Computed values

the gas-phase ligand exchange HfCl4 + Al(N(CH3)2)3 → Hf(N(CH3)2)Cl3 + Al(N(CH3)2)2Cl | PBE0-D3(BJ)//ωB97X-D3(BJ) (remark: not checked against measurements) | ΔH_r(T = 298 K): -20.7 kJ/mol
the gas-phase ligand exchange WCl5 + AlI3 → WCl4I + AlClI2 | r2SCAN-D4//ωB97X-D3(BJ) (remark: not checked against measurements; strong spin-orbit coupling is left out) | ΔH_r(T = 298 K): -13.3 kJ/mol
gas-phase reaction Al(CH3CH(CH2)CH3)F2 → Al(CH3CH(CH2)CH3)F + F | CCSD(T)//PBE0-D3(BJ) (remark: not checked against measurements) | ΔH_r(T = 298 K): 663.4 kJ/mol
gas-phase reaction WCp2H2 → WCp2 + H2 | ωB97M-V//PBE0-D3(BJ) (remark: not checked against measurements; spin-orbit coupling is treated only roughly) | 298 K reaction enthalpy: 169.8 kJ/mol | reaction free energy at 298 K and 1 bar: 129 kJ/mol | reaction free energy at 500 K and 1 bar: 102 kJ/mol | reaction free energy at 700 K and 1 bar: 75 kJ/mol
RuOF4 + H2 → RuH(OH)F4 (addition, gas phase) | PBE0-D3(BJ)//ωB97X-D3(BJ) (ωB97X-V for some structures) (remark: not checked against measurements; spin-contaminated; a species has a lower, rearranged form) | ΔH_r(T = 298 K): 39.9 kJ/mol
the gas-phase ligand exchange Cu(dmap)2 + SiH2Cl2 → Cu(dmap)Cl + SiH2ClOCH(CH2N(CH3)2)(CH3), dmap: 1-dimethylamino-2-propoxide | ωB97M-V//ωB97X-D3(BJ) (remark: not checked against measurements) | ΔH_r(T = 298 K): -36.2 kJ/mol | Gibbs free energy of the products relative to the reactants at 100 °C and 1 bar: -46.5 kJ/mol | Gibbs free energy of the products relative to the reactants at 200 °C and 1 bar: -49.4 kJ/mol | Gibbs free energy of the products relative to the reactants at 300 °C and 1 bar: -52.2 kJ/mol | Gibbs free energy of the products relative to the reactants at 400 °C and 1 bar: -55.0 kJ/mol
gas-phase reaction Al(N(CH3)2)2(CH3O) → AlH(N(CH3)2)2 + HCHO | r2SCAN+rVV10//PBE0-D3(BJ) (remark: not checked against measurements) | ΔH_r(T = 298 K): 217.8 kJ/mol
the gas-phase reaction Al(N(CH3)2)2(MeCp) → Al(N(CH3)2)(CH3N)(MeCp) + CH3 | ωB97M(2)//PBE0-D3(BJ) (remark: not checked against measurements) | ΔH_r(T = 298 K): 352.0 kJ/mol
gas-phase reaction Ni(CH2CHCH2)2 → Ni + CH2CHCH2CH2CHCH2 | RPBE//PBE0-D3(BJ) (remark: not checked against measurements; a ground state's spin is unsure) | ΔH_r(T = 298 K): 306.5 kJ/mol
the gas-phase reaction Cu(hfac)(vtms) → Cu(hfac) + vtms, hfac: hexafluoroacetylacetonate, vtms: vinyltrimethylsilane, SiC5H12 | r2SCAN+rVV10//PBE0-D3(BJ) (remark: not checked against measurements) | ΔH_r(T = 298 K): 219.3 kJ/mol
the gas-phase reaction HfCl3(StBu) → HfCl3(SH) + Me2C=CH2 | r2SCAN-D4//PBE0-D3(BJ) (remark: not checked against measurements) | 298 K reaction enthalpy: 77.6 kJ/mol
gas-phase reaction CH3CH(CH3)CHC(CH3)CH3 → Hdmpd + H2, Hdmpd: 2,4-dimethyl-1,3-pentadiene | CCSD(T)//PBE0-D3(BJ) (remark: not checked against measurements) | ΔH_r(T = 298 K): 114.9 kJ/mol
gas-phase reaction Hf(OMe)4 + H2S → Hf(OMe)3(SH) + MeOH | r2SCAN-D4//PBE0-D3(BJ) (remark: not checked against measurements) | 298 K reaction enthalpy: 32.3 kJ/mol
gas-phase reaction CH3C(CH3)C(CH3)CH3 → CH3C(CH2)C(CH3)CH3 + H | ωB97M(2)//PBE0-D3(BJ) (remark: not checked against measurements) | ΔH_r(T = 298 K): 360.3 kJ/mol
gas-phase reaction SiH3(nBu) → SiH4 + C4H8, C4H8: 1-butene | r2SCAN-D4//PBE0-D3(BJ) (remark: not checked against measurements) | 298 K reaction enthalpy: 116.9 kJ/mol
gas-phase reaction Si2H6 + H2O → SiH2(SiH3)(OH) + H2 | ωB97M-V//PBE0-D3(BJ) | 298 K reaction enthalpy: -62.9 kJ/mol | reaction free energy at 298 K and 1 bar: -59 kJ/mol | reaction free energy at 500 K and 1 bar: -57 kJ/mol | reaction free energy at 700 K and 1 bar: -56 kJ/mol